Within scalar-relativistic r²SCAN, an isolated Ga⁰–Ga⁰ atom pair (lowest electronic state found, classical scattering by the repulsive part of the potential, by centre-of-mass energy) (remark: not checked against measurements) is found to have an elastic momentum-transfer cross section Qm at 100 eV of 3.65 Å², an elastic momentum-transfer cross section Qm at 300 eV of 2.33 Å², an elastic momentum-transfer cross section Qm at 1000 eV of 1.27 Å² and an elastic momentum-transfer cross section Qm at 3000 eV of 0.646 Å². Within r²SCAN+rVV10, polar orthorhombic (Pca21) HfO2 with La on 3.12% of the cation sites, Gd on 3.12% of the cation sites and compensating vacancies on 1.56% of the O sites (stress-free, one quasi-random Hf30LaGdO63 cell) is found to have a direction-averaged clamped-strain static permittivity of 21.5, a static dielectric tensor component ε11 at fixed strain, with 1 along the long axis a of 19.4, a static dielectric tensor component ε22 at constant strain of 22.5 and a clamped static relative permittivity along the polar axis c of 22.6. interstitial oxygen just below the silicon-terminated (111) surface of C54-phase TiSi2 (axes a < b < c, 1.5 O atoms/nm², most stable site 2.15 to 4.3 Å deep) was studied in rev-vdW-DF2 (remark: the clean surface is partly reconstructed), where its vibrational wavenumber of O in the frozen host (lowest of its three modes) equals 329 cm-1, its vibrational wavenumber of O in the frozen host (intermediate mode of three) equals 411 cm-1 and its ν_max(O) (highest of 3 modes, fixed host) equals 536 cm-1. A C atom (bonded to 3 H and S) of intact adsorbed MeSH on dehydrated amorphous SiO2 with strained, exposed Si sites and 1.4 free OH/nm² (coverage 0.69 per nm²) was studied in PBEsol ΔSCF on r²SCAN+rVV10 geometries (remark: its lab check passed, but had no case like this; one small patch, and a learned potential made the glass; the surface is metastable, as it has a lower form), where its C 1s binding energy (referenced to the vacuum level of the adsorbate-free surface, calibrated to one measured line) equals 292.13 eV. Within r²SCAN+rVV10, the reaction N-H* + Ru(EtCp)(NC4H4) → N-Ru(EtCp)* + pyrrole (Ru(EtCp)(NC4H4) = (ethylcyclopentadienyl)(pyrrolyl)ruthenium) at a full inhibitor layer of acetylacetone (enol) (bound by Hacac + NH2* → C5H7O2* + NH3; 3.4 per nm²) on a-Si3N4 with 4.3 NH2/nm² and 4.3 NH/nm² (1.16 nm² cell) (remark: not checked against measurements; from a constrained structure, not a true saddle; its edge-sharing tetrahedra may be unusually reactive; one patch of a glass that a learned potential made; the slab has a lower form) is found to have a transition-state energy relative to the separated reactants of 5.17 eV, a ΔE‡ (from the adsorbed state) of 5.90 eV and an increase in TS energy caused by the inhibitor, relative to the uninhibited surface, each at its best site of 4.89 eV. Within TASK on r²SCAN+rVV10 geometries, MoSe2 (2H polytype, P63/mmc) containing 6.7×10²⁰ N atoms per cm³ on 2.08% of its Se lattice sites (bulk layered crystal, periodic array of neutral dopants, at the undoped r2SCAN+rVV10 lattice, no spin-orbit coupling) (remark: not checked against measurements; its carriers are neither clearly free nor bound) is found to have an energy of the conduction valley at 0.25 of the way from K to H relative to the band edge (undoped host) of 0.033 eV, a change on doping in the energy of the conduction valley at 0.25 of the way from K to H relative to the band edge of -0.102 eV and a depth of the valence valley at K below the valence band edge (undoped host) of 0.329 eV. The reaction Si-O + H2 → Si-H + H-O of one molecule with one Si-O bond in hybrid organosilica glass (SiCOH) with CH2 substituted for one in four bridging oxygens (simulation cell Si32C16O48H32) (at one 1.63 Å bond picked as typical, with the attacked Si bonded to 4 O, and the leaving O to 2 Si at an angle of 144° to the bond, before the molecule comes) was studied in r²SCAN+rVV10 (remark: the glass is a bond-switching model), where its attacked-Si Bader charge equals 3.28 e and its QTAIM charge of the leaving O atom equals -1.64 e. A hydroxyl's O at interstitial H (charge +1) in amorphous In-Ga-Zn-O (In:Ga:Zn = 1:3:6) was studied in r²SCAN with half a core hole (remark: such values missed their lab check; a learned potential made the glass; some sites aren't minima in HSE06; some sites include a lasting rearrangement of the glass), where its variability (1 SD) of the shift in the intensity-weighted mean energy of the O K-edge absorption across 15 sites equals 0.18 eV, its mean O K-edge XAS centroid shift for the 3 sites bonded to 1 Ga and 1 Zn, relative to the same atom in the defect-free structure equals 1.38 eV, its mean O K-edge XAS centroid shift for the 3 sites bonded to 1 In and 2 Zn, relative to the same atom in the defect-free structure equals 1.39 eV and its shift of the centroid of the O K-edge absorption (relative to the same atom without the defect, mean over the 3 sites where it's bonded to 3 Zn) equals 1.29 eV. Within detailed balance with unit sticking on rev-vdW-DF2, adsorbed HF on Al-terminated Al3Ta(110) (remark: this method missed its lab check on binding energies) is found to have a log10 of the desorption rate constant in s⁻¹ at 200 °C of 10.8, a log10 of the desorption rate constant in s⁻¹ at 300 °C of 11.3 and a log10 of the desorption rate constant in s⁻¹ at 400 °C of 11.5. Within DFT-r2SCAN, the Σ7 (321)[-111] symmetric tilt grain boundary in rock-salt TiN is found to have a minimum N-N distance of 2.45 Å, a smallest distance between an nitrogen atom and any titanium atom of 1.96 Å and a minimum Ti-Ti distance of 2.52 Å. A C atom (bonded to 3 H and In; one of 2 alike) of gaseous isopropoxodimethylindium (InMe2(OiPr)) (isolated molecule) was studied in r²SCAN+rVV10, where its bonded C–H distance equals 1.09 Å and its bonded C–In distance equals 2.14 Å. H2O on Si-terminated tetragonal MoSi2(112) with 14.5 preadsorbed O atoms per nm² (1.24 nm² cell) was studied in rev-vdW-DF2 (remark: this method missed its lab check on clean surfaces; the surface itself rearranges; the layer has a lower arrangement that the search missed; may include a further rebuilding of the surface), where its adsorption energy (negative values indicate binding) equals -1.28 eV and its adsorption energy difference from the bare surface (positive if weaker) equals -0.85 eV. one Li atom on free-standing monolayer 1H-MoS2 with Nb in place of one Mo was studied in r²SCAN+rVV10 (remark: this method missed its lab check), where its E_bind at the most favourable binding site, free-atom reference, positive when bound equals 3.80 eV, its penetration transition-state energy vs. free atom equals 1.75 eV, its energy at the most stable site relative to bulk Li equals -2.17 eV, its transition-state energy for passing through the sheet, relative to bulk Li equals 3.37 eV, its energy at the most stable site relative to an adatom on the pristine sheet equals -1.89 eV and its energy of the penetration transition state referenced to the adatom on the pristine sheet equals 3.65 eV. Within DFT-HSE06, a Si_N center in wurtzite gallium nitride (charge 0, spin 1/2, about C1 symmetry, nucleus: Ga with 3 N at 1.93 to 1.96 Å and 1 Si at 2.23 Å, 2.23 Å from the atom with the most spin) (remark: the isotropic part lacks core polarization) is found to have a Fermi contact term for ⁶⁹Ga of 35.8 MHz and a Ga-69 dipolar hyperfine constant A_dip (A∥ = A_iso + 2A_dip) of 15.9 MHz. Within r²SCAN+rVV10, an inhibitor layer of 3-hexyne (bound by hexyne → C6H9* + ½ H2) on clean Pt(111) surface (1.67 nm² cell) (remark: this method missed its lab check on layers' densities and losses) is found to have an areal density at saturation (limit: no sites left, or further molecules bound more than 2.0 eV less strongly than the first) of 3.0 molecules per nm². An O atom (bonded to 3 In and 1 Zn at 2.04 to 2.57 Å) in amorphous In-Zn oxide (In:Zn = 2:1) (defect-free, quenched sample 2) was studied in HSE06 on r²SCAN geometries (remark: such values missed their lab check; a learned potential made the glass), where its ¹⁷O quadrupolar coupling constant C_Q equals 2.01 MHz. A Zn atom (bonded to 6 O; 3.99 Å from the defect) at interstitial H (charge -1; as H on metal; nearest metals In at 1.8 Å, Zn at 1.8 Å, In at 3.0 Å, Zn at 3.1 Å and Zn at 3.2 Å) in amorphous In-Ga-Zn-O (In:Ga:Zn = 2:1:2) was studied in DFT-r2SCAN (remark: not checked against measurements; a learned potential made the glass; usually not the lowest form at this charge; without the cell's charged background, about 0.2 eV higher per unit of positive charge; with the core hole its sign may differ), where its initial-state Zn 1s binding energy relative to the average for zinc in the defect-free film equals -0.25 eV and its ΔEB(Zn 1s, initial state) with respect to the same site in the defect-free cell equals 0.04 eV. An ordered monolayer of the thiol C8H18S (R-SH → RS* + H*, R = octyl, H* on a surface anion) on adsorbate-free monoclinic HfO2(001) surface (3.79 molecules per nm², 1 per cell) was studied in optB88-vdW on rev-vdW-DF2 geometries (remark: not checked against measurements), where its ΔE_rxn per molecule (vs uncoated surface + gas, negative if favourable) equals -2.40 eV. B diffusing interstitially in aluminum (Fm-3m) was studied in PBEsol on rescaled r²SCAN geometries (remark: the same calculation in r2SCAN missed its lab check on diffusivities), where its migration barrier for 3D diffusion without ZPE correction equals 0.89 eV and its migration energy Em for three-dimensional diffusion including r2SCAN ZPE equals 0.86 eV. Within r²SCAN ΔSCF on r²SCAN+rVV10 geometries, a surface O atom (bonded to H and 2 Zn; accepting an H bond from O; 0.2 Å above the adsorbate-free surface's top heavy atom) beside reacted acetic acid (split into C2H3O2 (on Zn) and H (on O)) on hydroxylated w-ZnO(0001) with a bridging OH coverage of 5.6 nm⁻² (coverage 0.92 per nm²) (remark: the slab has an unscreened polarization field; other products may be lower) is found to have a final-state component of the O 1s CLS (referenced to the substrate line) of 1.05 eV. Within DFT-HSE06, the Mg_Ga–F_O complex in β-gallium(III) oxide (in its lowest form at each charge) (remark: not checked against measurements) is found to have a relaxation volume in charge state 0 of 3.6 Å³, a rate of change of formation energy with (001) in-plane biaxial tensile strain at charge 0 of -61 meV/% and a ∂E_form/∂ε for [100] uniaxial loading with free lateral relaxation, tensile strain positive, charge 0 of -11 meV/%. Within rev-vdW-DF2, a single W_Si defect 1.4 Å beneath the Si-terminated NiSi2(111) surface (remark: this method missed its lab check on pure metals) is found to have an E_sub (W replacing Si, solid W and Si as references) of 1.70 eV and an impurity segregation energy, E(this site) − E(same site type 4.6 Å deep) of 0.19 eV. dissociative electron capture by Ir(OH) in the gas phase to form Ir⁻ and OH was studied in r²SCAN-D4//ωB97X-D3(BJ) (remark: not checked against measurements), where its thermochemical onset at 0 K equals 1.91 eV. Within LDA on rescaled PBEsol geometries, the (4 4 -1) facet of ruthenium aluminide (Pm-3m) (unreconstructed, vicinal to (110), second lowest-energy edge termination in PBEsol at midway chemical potentials, whose least coordinated atom is Ru with 7 neighbours, with 0.5 fewer Al atoms per period than the crystal and its terraces would have) (remark: not checked against measurements) is found to have a surface energy per unit area (chemical potentials midway between the pure elements' limits) of 3.12 J m-2. the reaction CClBrI(g) + e⁻ → CClBr⁺(g) + I(g) + 2e⁻ was studied in ωB97M-V//ωB97X-D3(BJ) (remark: not checked against measurements), where its thermochemical onset at 0 K equals 10.55 eV. the SnS-type GeSe monolayer (uniform polarization reversal at fixed lattice, s is the path length over all atoms) was studied in r²SCAN+rVV10 (remark: not checked against measurements), where its armchair component of the metal polar displacement at path length s = 0.16 Å equals 0.51 Å, its armchair component of the metal polar displacement at path length s = 0.37 Å equals 0.37 Å, its armchair component of the metal polar displacement at path length s = 0.6 Å equals 0.21 Å, its armchair component of the metal polar displacement at path length s = 0.91 Å equals 0.03 Å and its armchair component of the metal polar displacement at path length s = 1.12 Å equals 0.00 Å. Within DFT-PBEsol, Ni2GeP (Pbcm) (r2SCAN structure, axes c < b < a) is found to have a ballistic conductance per unit area across the (001) plane of 0.811 ×10¹⁵ S/m², a ballistic conductance per unit area across the (100) plane of 0.659 ×10¹⁵ S/m², a ballistic conductance per unit area across the (010) plane of 0.816 ×10¹⁵ S/m², a ballistic conductance per unit area across the (110) plane of 0.760 ×10¹⁵ S/m², a ballistic conductance per unit area across the (101) plane of 0.728 ×10¹⁵ S/m² and a ballistic conductance per unit area across the (011) plane of 0.755 ×10¹⁵ S/m². ZnF_ads → Zn_ads + F_ads on the (110) surface of molybdenum was studied in rev-vdW-DF2 (remark: this method puts whole depositions too far uphill), where its ΔE_rxn (species adsorbed separately) equals -0.32 eV. the reaction SiBr3(g) → SiBr2(g) + Br(g) was studied in PBE0-D3(BJ)//ωB97X-D3(BJ) (remark: not checked against measurements), where its bond dissociation energy at 0 K equals 2.36 eV. The etch step (*Si)SiH2F → *SiH + SiHF(g) (SiHF leaving) on Si(111):H with one H per top Si (1.15 nm² cell) was studied in ωB97M-V//r²SCAN+rVV10 (remark: r2SCAN+rVV10 missed its lab check on barriers; the products lie above the transition state; the saddle covers only part of the step; the saddle may be that of another motion), where its activation energy equals 1.88 eV and its overall energy barrier, desorption included (largest energy rise from any state to any later state) equals 2.22 eV. Al-substituted polar orthorhombic HfO2 with Al on 6.25% of cation sites, having compensating vacancies on 1.56% and uncompensated vacancies on 1.56% of its O sites (stress-free, one quasi-random Hf30Al2O62 cell, single domain, axis 1 the long one and 3 along the polarization as counted from fluorite) was studied in DFT-PBEsol (remark: not checked against measurements), where its elastic constant C44 equals 74 GPa, its elastic constant C55 equals 68 GPa and its elastic constant C66 equals 112 GPa. solid Ga(hfac)3 (molecular crystal, space group P21/c, 4 formula units per primitive cell, hypothetical packing copied from the Cr analogue) was studied in rev-vdW-DF2 (remark: this method missed its lab check on differences between like compounds; melting and decomposition are ignored; this method overstates metal-organics' vapor pressures, on average over tenfold; a very soft mode may overstate the entropy and pressure; this functional's sublimation energies depend on the pseudopotentials), where its log10 of the vapor pressure in Pa at 0 °C equals -0.9, its log10 of the vapor pressure in Pa at 25 °C equals 1.0, its log10 of the vapor pressure in Pa at 50 °C equals 2.6, its log10 of the vapor pressure in Pa at 100 °C equals 5.1 and its sublimation temperature at 1 Torr vapor pressure equals 316 K.